B4P2AsSb (Pmm2), substitutional gallium impurity at the boron site (Ga_B) (next to 2 P and 2 Sb), 1 out of 16 | HSE06 | calculated largest gap near E_F 0.860 eV | calculated energy separation between the highest filled and lowest empty states 0.860 eV
Sn3TaS6Se2 (Pm) | rVV10 | density of states within about 0.4 eV of the Fermi energy 0.213 states/eV per atom | VRH shear modulus G 18.27 GPa | isotropic Young's modulus in the Voigt–Reuss–Hill (VRH) scheme 46.55 GPa | isotropic Poisson ratio (VRH) 0.274
Sn2HfS6 (C2/m) | r2SCAN+D3(BJ) | median optical transition energy 5.788 eV
L21 AlNi2Ta | PBEsol | density of states within about 0.2 eV of the Fermi energy 0.584 states/eV per atom | average Fermi velocity 3.508 10⁵ m/s